GaTiN2 [Amm2] by r2SCAN → calculated band-gap energy 0.00 eV